BLYP predicts that the (112̄0) facet of WB₂ in R3̄m (film thickness 9.0 Å) has a N(E) within ~0.2 eV of E_F of 0.396 states/eV per atom.

r2SCAN meta-GGA predicts that a thin (001)-oriented layer of Ni₄Al (around 7 angstroms thick, outermost aluminum swapped out for indium) (remark: doubtful: the cells may be in different spin or electronic states, so their differences needn't come from the stated change) has a N(E) within ~0.2 eV of E_F of 1.068 states/eV per atom, a DOS spin polarization near E_F of -59.68 % and a maximum spin magnetic moment on a single atom of 0.552 μ_B.